HSE06 predicts that monoclinic Au2CdSeSiTe3 (Cm, monoclinic) has an enthalpy of formation of -0.2 eV/atom.
WC predicts that Cu2SiO4 (I-42d) has a magnetic moment per atom of 0.1 μ_B/atom.